cubic VWMoRu (110) surface [F-43m], film thickness 4.3 Å by PBEsol -> workfunction 4.59 eV
Hf5AlSn2 [C2/c], neutral Hf vacancy (6-fold site), 32-atom cell, from the pure elements by HSE06 (remark: doubtful: it includes the strain energy of another functional's geometry) -> formation energy E_f 2.01 eV
orthorhombic YCoSn (100) surface [Pnma], film thickness 7.2 Å by MACE-MPA-0 (machine-learned potential) -> γ_surf 1.34 J m⁻²
trigonal NiPtBi2 (11-20) surface [P-3m1], film thickness 10.7 Å by HSE06 -> near-Fermi-level density of states (DOS, window half-width ≈ 0.2 eV) 0.424 states/eV per atom
cubic SrLaCoH6 [F-43m] by PET-OMat-S (machine-learned potential) (remark: without LO-TO splitting) -> top zone-centre optical mode 1231 cm⁻¹
tetragonal BaCaLa [P4/nmm] by BEEF-vdW -> calculated Eg 0.00 eV
monoclinic Co4PtNi8 (100) surface [C2/m], film thickness 3.9 Å by r2SCAN -> near-Fermi-level density of states (DOS, window half-width ≈ 0.2 eV) 0.914 states/eV per atom, electron spin polarization in an energy window around EF -70.99 %, largest single-site spin moment (m_max) 2.164 μ_B
trigonal PtNi3Si5 [P3m1], neutral point defect Vac_Ni (next to 4 Si), 36 atoms/cell by r2SCAN+rVV10 -> near-Fermi-level density of states (DOS, window half-width ≈ 0.4 eV) 0.263 states/eV per atom
tetragonal TaAuAg [P4/nmm] by PBEsol -> B0 167 GPa
tetragonal RbKMgH4 [I4mm] by PBEsol -> volume per atom 16.2 Å³/atom
hexagonal WSSe [P-6m2], point defect Fe_W (next to 6 S), 1 out of 8 by r2SCAN+D3(BJ) -> ΔE_sub 2.99 eV
Mn6Al11Tl [Amm2], middle pair by r2SCAN (remark: not the ground state) -> near-Fermi-level density of states (DOS, window half-width ≈ 0.4 eV) 0.473 states/eV per atom, electron spin polarization in an energy window around EF -27.87 %, total spin moment ms of the cell 30.48 μ_B, largest single-site spin moment (m_max) 3.067 μ_B, defect–defect interaction energy (negative if attractive) -0.184 eV
Hf2ZrSnSe8 [P2/m], Sb substituting for Se (site 3 of 4), 1 in 16 by SevenNet-l3i5+D3(BJ) (machine-learned potential) -> ΔE_sub 1.30 eV
orthorhombic ZrTi2SiO8 (010) surface [Cmmm], film thickness 9.7 Å by HSE06 -> calculated Eg 2.78 eV
orthorhombic Zr3NbC4 [Cmmm] by r2SCAN -> unit cell dimension a 6.582 Å, b-axis length 9.286 Å, lattice parameter c 3.285 Å
tetragonal Hf2PdAu3 (110) surface [P4mm], film thickness 9.9 Å by r2SCAN+rVV10+SOC -> workfunction 4.69 eV